First-principles data

1. intermetallic MnFePt₂Ni₄ (#25), neutral Pt antisite on the Ni site (PtNi) (site 1 of 4), 32-atom simulation cell, with respect to the elemental phases: r²SCAN+rVV10 (remark: doubtful: it includes the strain energy of another functional's geometry) formation energy -0.11 eV
2. SrGeV₂O₈ (#147), neutral Ge antisite on the vanadium site (Ge_V), supercell of 36 atoms: r2SCAN meta-GGA net spin moment of the cell 1 μB, largest spin moment on one atom 0.549 μB
3. CoPd₅HfGe₄ (cobalt palladium hafnium germanide) (#38): PET-OMat-S (machine-learned potential) volume 15.8 Å³/atom
4. intermetallic ZrPd₄Zn₅ (#123), neutral vacant Pd site (VPd) (next to 5 Pd, 8 Zn and 1 Zr), 40-atom simulation cell, with respect to the elemental phases: TM (remark: doubtful: it includes the strain energy of another functional's geometry) formation energy 1.91 eV